DFT results

Compound  Symmetry  Method  Maximum equal-time d-shell moment [μB]
FeSeO  P21/c  PBEsol+DMFT  1.359
Sc3MoCo4  P4/mmm  PBEsol+DMFT  1.836